| crystal | space group | system | functional | remark | surface energy [J/m2] | experiment |
|---|---|---|---|---|---|---|
| Mn2Fe4Co | R3m | (11-20) surface, 4.9 Å film | MEAM (force field) | - | 2.0 | - |
| Ir4Ni5 (110) | I4/mmm, No. 139 | t_film = 11.0 Å | DFT-LDA | doubtful: it includes the strain energy of another functional's geometry | 3.4 | - |
| MgC2 | P42/mnm | (100) surface, 7.8 Å film | PET-OMAD-S (machine-learned potential) | - | 1.2 | - |
| RhTa (001) | P2/m, No. 10 | t_film = 4.5 Å | HSE06 hybrid DFT | doubtful: it includes the strain energy of another functional's geometry | 2.3 | - |
| SnTa2 (001) | I4/mmm, No. 139 | t_film = 9.0 Å | PET-OMAD-S (machine-learned potential) | - | 3.3 | - |
| AsHfSbZr (11-20) | P-6m2, No. 187 | t_film = 7.7 Å | DFT (PBEsol) | - | 1.6 | - |
| Pb3SeTe2 | P4/nmm | (110) surface, 9.6 Å film | r2SCAN+rVV10 | doubtful: it includes the strain energy of another functional's geometry | 0.3 | - |
| AsBa2GaSn (010) | P21/m, No. 11 | t_film = 6.9 Å | HSE06 hybrid DFT | doubtful: it includes the strain energy of another functional's geometry | 0.7 | - |
| Cu2IrMg3 (10-10) | P-3m1, No. 164 | t_film = 11.4 Å | WC | doubtful: it includes the strain energy of another functional's geometry | 1.5 | - |
| InLa3Sn3 (100) | C2/m, No. 12 | t_film = 11.4 Å | HSE06 hybrid DFT | doubtful: it includes the strain energy of another functional's geometry | 0.7 | - |
| Mg2Y6C | C2/m | (001) surface, 11.4 Å film | DFT (PBEsol) | - | 1.0 | - |
| MgNi4Sc5 (110) | P4/mmm, No. 123 | t_film = 4.5 Å | HSE06 hybrid DFT | doubtful: it includes the strain energy of another functional's geometry | 1.2 | - |
| Ti3Ir2NiGa3 | P-62m | (10-10) surface, 6.1 Å film | MACE-MPA-0 (machine-learned potential) | - | 2.2 | - |
| PbTe2 (001) | Pa-3, No. 205 | t_film = 15.3 Å | WC | doubtful: it includes the strain energy of another functional's geometry | 0.2 | - |
| calcium peroxide (CaO2) | Pna21, No. 33 | (100) surface, t_film = 3.5 Å | DFT (PBEsol) | - | 0.9 | - |
| C2Hf4N3Ti (001) | Immm, No. 71 | t_film = 7.9 Å | DFT-LDA | doubtful: it includes the strain energy of another functional's geometry | 4.4 | - |
| Pd3Ni | I4/mmm | (100) surface, 7.6 Å film | vdW-DF-cx | doubtful: it includes the strain energy of another functional's geometry | 2.2 | - |
| GeNiTa2 (010) | P21/m, No. 11 | t_film = 3.6 Å | HSE06 hybrid DFT | doubtful: it includes the strain energy of another functional's geometry | 2.4 | - |
| Br4I2K2Ti (001) | C2/m, No. 12 | t_film = 6.2 Å | rev-vdW-DF2 | doubtful: it includes the strain energy of another functional's geometry | 0.1 | - |
| Ba6PtS5 (010) | C2/m, No. 12 | t_film = 13.4 Å | DFT (PBEsol) | - | 0.7 | - |
| CdO | I4/mcm | (101) surface, 8.0 Å film | r2SCAN meta-GGA | - | 0.8 | CdO (Fm-3m): mean surface energy = 0.5 J/m² (rough surface enthalpy from heat of dissolution of powder, heat of solution calorimetry) |
| BiCeOS2 (100) | P4/nmm, No. 129 | t_film = 8.1 Å | vdW-DF2 | doubtful: it includes the strain energy of another functional's geometry | 0.5 | - |
| TiCoNiZn | I-4m2 | (100) surface, 5.8 Å film | r2SCAN+rVV10 | - | 2.7 | - |
| LaOH | R-3m | (11-20) surface, 6.0 Å film | r2SCAN+D4+SOC | - | 1.0 | - |